Computed values

GePd5PtSi2(010) (Amm2), 22.3 Å thick film | vdW-DF-cx (remark: doubtful: it includes the strain energy of another functional's geometry) | surface energy: 1.8 J/m²
La2Mn4Sn4Y (Immm) | HSEsol (remark: not the ground state) | density of states within about 0.4 eV of the Fermi level: 0.532 states/eV per atom | spin polarisation near the Fermi level: -61.17 % | largest spin moment on one atom: 4.354 μB
IrPtRu4W2 (Amm2) | HSE06 | density of states within about 0.4 eV of the Fermi level: 0.314 states/eV per atom | energy of mixing from WRu2Ir and WRu2Pt in the Cmcm structure: -8.081 meV/atom
Pt3S7SeSn (Cm), neutral interstitial F atom, 24 atoms per supercell, pure elements as reference | r2SCAN+D3(BJ) | formation energy: -0.6 eV
BaCu2Si (R-3m) | GAM | density of states within about 0.4 eV of the Fermi level: 0.441 states/eV per atom
AgAuPd2Sn4 (P-3m1) | SevenNet-l3i5 (machine-learned potential) | shear modulus (Hill average): 13.34 GPa | Young's modulus (Hill average): 37.78 GPa | elastic constant C11: 87.54 GPa | elastic constant C12: 75.11 GPa | elastic constant C13: 59.74 GPa | elastic constant C33: 111.5 GPa
Ba2BrInO3(100) (P4/nmm), 6.4 Å thick film | r2SCAN | ionization energy: 4.7 eV
In8Mg2Zn (P4/mmm), neutral Zn on the Mg site, 33 atoms per supercell, pure elements as reference | PBEsol | formation energy: 0.6 eV
HfZr4Se7Te3 (P3m1), neutral Se vacancy (site 2 of 7), 45-atom cell | HSE03 | density of states within about 0.4 eV of the Fermi level: 0.277 states/eV per atom
Mo3S7TeW (Pm), Mo-site Nb (site 2 of 3), 1-in-12 replacement | PBEsol (remark: doubtful: it includes the strain energy of another functional's geometry) | substitution energy: -0.5 eV
In5Ir(100) (I4/mcm), 7.1 Å thick film | r2SCAN | mean distance to the nearest neighbour: 2.730 Å | distance between the film's outermost nuclei: 6.298 Å | shortest distance between two atoms: 2.689 Å
Sn2Ge5C (Pm), neutral Sn interstitial, 32-atom cell | PBEsol | density of states within about 0.4 eV of the Fermi level: 0.258 states/eV per atom
Ga4IrLa2Rh3 (P-4m2), neutral Ga vacancy (next to 1 Ga, 2 Ir and 2 Rh), 30 atoms per supercell, pure elements as reference | HSE06 (remark: doubtful: it includes the strain energy of another functional's geometry) | formation energy: 2.7 eV
Mo2RuTi2(110) (I4/mmm), 6.5 Å thick film | rMS-RPBEl | density of states within about 0.2 eV of the Fermi level: 0.852 states/eV per atom
Ir3PtCu4 (C2/m), Mn substituting for Cu (next to 6 Cu and 6 Ir), 1 in 16 | vdW-DF2 (remark: doubtful: it includes the strain energy of another functional's geometry) | substitution energy: -1.3 eV
MgYGaS4 (Imma) | vdW-DF2 | calculated widest gap near the Fermi level: 0.507 eV | calculated gap between filled and empty levels: 0.507 eV
AgClHgS (Pmma) | HSE06 | volume: 27 Å³ per atom
RuTaTiW(110) (P4mm), 17.7 Å thick film | PBEsol | work function: 4.6 eV
Pt3W(100) (Pmmn), 9.1 Å thick film | MS-PBEl | work function: 5.3 eV
hafnium ditelluride (R-3m), ultrathin sheet, N = 3 layers | LDA (remark: doubtful) | work function: 5.0 eV
cubic BaF2 (Fm-3m), (110) surface, 6.5 Å film | r2SCAN+rVV10 | electron affinity: 0.4 eV
Mg2YPd (Cmcm), (001) surface, 12.4 Å film | HSE06 (remark: doubtful: it includes the strain energy of another functional's geometry) | surface energy: 1.0 J/m²
AlIn2Sr2 (C2/m), neutral interstitial H atom, 30 atoms per supercell, pure elements as reference | r2SCAN+SOC (remark: doubtful: it includes the strain energy of another functional's geometry) | formation energy: -0.2 eV
Ba4Br6O (P63mc) | DD-r2SCANH | calculated widest gap near the Fermi level: 7.135 eV | calculated gap between filled and empty levels: 7.135 eV
Li3PrSb2(10-10) (P-3m1), 7.9 Å thick film | PBEsol | magnetic moment: 0.3 μB per atom
Au3Ga2Y(110) (C2/m), 8.5 Å thick film | PET-MAD-S 1.6 (machine-learned potential) | surface energy: 1.2 J/m²
Ag2CoNb4 (Cmmm) | PBEsol | calculated band gap: 0.0 eV
AgAl3Ti2(010) (Cmmm), 18.6 Å thick film | r2SCAN | mean distance to the nearest neighbour: 2.784 Å | distance between the film's outermost nuclei: 16.60 Å | shortest distance between two atoms: 2.784 Å
LaTaO4 (Cmc21), C substituting for O (site 3 of 4), 1 in 16 | r2SCANh (remark: doubtful) | calculated widest gap near the Fermi level: 1.909 eV
Cu4Se2SiSnTe4 (Cm) | SCAN (remark: doubtful: it includes the strain energy of another functional's geometry) | formation energy: -0.1 eV per atom
Zr5In (Cmmm), (010) surface, 13.6 Å film | HISS | calculated band gap: 0.0 eV
RuCuZn2 (C2/m), neutral Zn-on-Cu antisite, 36-atom cell | r2SCAN | density of states within about 0.4 eV of the Fermi level: 0.530 states/eV per atom